Computed values

When Br2Rh2SSe in Cm, #8 is calculated with r²SCAN+rVV10, the 4p orbital population per Br atom (occupied states) is 5.3 and the centroid of the occupied Br 4p PDOS (E_VBM = 0) is -3.69 eV.
We ran DFT-r2SCAN on Pd9Al2Sn in P4/mmm and found that its 4d orbital population per Pd atom (occupied states) is 9.3, its centroid of the occupied Pd 4d PDOS (EF = 0) is -2.78 eV, its 3p orbital population per Al atom (occupied states) is 1.9, its centroid of the occupied Al 3p PDOS (EF = 0) is -3.89 eV, its 5s orbital population per Sn atom (occupied states) is 1.4 and its centroid of the occupied Sn 5s PDOS (EF = 0) is -7.53 eV.
We ran r²SCAN+U+rVV10 on Cl12FeRb4Sb in P4/mmm, #123 and found that its 5p orbital population per Sb atom (occupied states) is 2.2, its 3p orbital population per Cl atom (occupied states) is 5.5 and its centroid of the occupied Cl 3p PDOS (E_VBM = 0) is -2.09 eV.
When HfRhRuSc in P4mm, #99 is calculated with DFT-r2SCAN, the 3d orbital population per Sc atom (occupied states) is 1.8, the centroid of the occupied Sc 3d PDOS (EF = 0) is -2.56 eV, the 5d orbital population per Hf atom (occupied states) is 2.9, the centroid of the occupied Hf 5d PDOS (EF = 0) is -3.17 eV, the 4d orbital population per Ru atom (occupied states) is 7.4 and the centroid of the occupied Ru 4d PDOS (EF = 0) is -2.60 eV.
We ran r²SCAN+rVV10 on C16H14BrNO2S2 in P-1, #2 and found that its 2p orbital population per C atom (occupied states) is 2.7, its centroid of the occupied C 2p PDOS (E_VBM = 0) is -5.39 eV, its 1s orbital population per H atom (occupied states) is 0.6, its centroid of the occupied H 1s PDOS (E_VBM = 0) is -5.88 eV, its 2p orbital population per O atom (occupied states) is 4.1 and its centroid of the occupied O 2p PDOS (E_VBM = 0) is -4.83 eV.
We ran DFT-r2SCAN on AgCaSr in I4mm, #107 and found that its 4d orbital population per Ag atom (occupied states) is 9.9 and its centroid of the occupied Ag 4d PDOS (EF = 0) is -4.94 eV.
We ran r²SCAN+rVV10 on Ag2BiCl6 in P42/mnm and found that its 4d orbital population per Ag atom (occupied states) is 9.7, its centroid of the occupied Ag 4d PDOS (EF = 0) is -2.65 eV, its 6s orbital population per Bi atom (occupied states) is 2.0, its centroid of the occupied Bi 6s PDOS (EF = 0) is -9.63 eV, its 6p orbital population per Bi atom (occupied states) is 1.8 and its 3p orbital population per Cl atom (occupied states) is 5.5.
We ran DFT-r2SCAN on LiSrAmTeO6 in Pc and found that its 6d orbital population per Am atom (occupied states) is 1.1, its centroid of the occupied Am 6d PDOS (E_VBM = 0) is -4.17 eV, its 5f orbital population per Am atom (occupied states) is 6.2, its centroid of the occupied Am 5f PDOS (E_VBM = 0) is -0.72 eV, its 5s orbital population per Te atom (occupied states) is 0.7 and its centroid of the occupied Te 5s PDOS (E_VBM = 0) is -10.39 eV.
When B2BaHfO6 in R-3c, #167 is calculated with DFT-r2SCAN, the 5p orbital population per Ba atom (occupied states) is 5.9, the centroid of the occupied Ba 5p PDOS (E_VBM = 0) is -10.53 eV, the 5d orbital population per Hf atom (occupied states) is 1.7, the centroid of the occupied Hf 5d PDOS (E_VBM = 0) is -3.73 eV, the 2p orbital population per B atom (occupied states) is 1.0 and the centroid of the occupied B 2p PDOS (E_VBM = 0) is -4.39 eV.
When C14H10CuN2O8 in P-1 is calculated with r²SCAN+rVV10, the 2p orbital population per C atom (occupied states) is 2.4, the centroid of the occupied C 2p PDOS (E_VBM = 0) is -6.06 eV, the 2p orbital population per O atom (occupied states) is 4.7 and the centroid of the occupied O 2p PDOS (E_VBM = 0) is -4.00 eV.
We ran DFT-r2SCAN on Al3Au4La2Mg in P-4m2, #115 and found that its 5d orbital population per La atom (occupied states) is 2.2, its centroid of the occupied La 5d PDOS (EF = 0) is -2.19 eV, its 4f orbital population per La atom (occupied states) is 0.1, its centroid of the occupied La 4f PDOS (EF = 0) is -1.88 eV, its 5d orbital population per Au atom (occupied states) is 9.6 and its centroid of the occupied Au 5d PDOS (EF = 0) is -5.23 eV.
When HfMn9Ti2 in C2/m, #12 is calculated with DFT-r2SCAN, the 5d orbital population per Hf atom (occupied states) is 3.2, the centroid of the occupied Hf 5d PDOS (EF = 0) is -2.01 eV, the 3d orbital population per Ti atom (occupied states) is 2.9, the centroid of the occupied Ti 3d PDOS (EF = 0) is -1.43 eV, the 3d orbital population per Mn atom (occupied states) is 5.7 and the centroid of the occupied Mn 3d PDOS (EF = 0) is -2.84 eV.
When Au4Ba2MgSb3 in P-4m2, #115 is calculated with r²SCAN+rVV10, the 5p orbital population per Ba atom (occupied states) is 6.0, the centroid of the occupied Ba 5p PDOS (EF = 0) is -13.82 eV, the 5d orbital population per Au atom (occupied states) is 9.7, the centroid of the occupied Au 5d PDOS (EF = 0) is -5.01 eV, the 5s orbital population per Sb atom (occupied states) is 1.8 and the centroid of the occupied Sb 5s PDOS (EF = 0) is -9.82 eV.
We ran DFT-r2SCAN on InRu2Zr3 in P4/mmm, #123 and found that its 5p orbital population per In atom (occupied states) is 2.3 and its centroid of the occupied In 5p PDOS (EF = 0) is -2.75 eV.
When Li4Zn(NH2)6 in C2221 is calculated with DFT-r2SCAN, the 3d orbital population per Zn atom (occupied states) is 10, the centroid of the occupied Zn 3d PDOS (E_VBM = 0) is -4.54 eV, the 2p orbital population per N atom (occupied states) is 4.6, the centroid of the occupied N 2p PDOS (E_VBM = 0) is -3.04 eV, the 1s orbital population per H atom (occupied states) is 0.4 and the centroid of the occupied H 1s PDOS (E_VBM = 0) is -5.75 eV.
When F4SrZn in P21/c, #14 is calculated with DFT-r2SCAN, the 3d orbital population per Zn atom (occupied states) is 10, the centroid of the occupied Zn 3d PDOS (E_VBM = 0) is -2.91 eV, the 2p orbital population per F atom (occupied states) is 5.8 and the centroid of the occupied F 2p PDOS (E_VBM = 0) is -2.42 eV.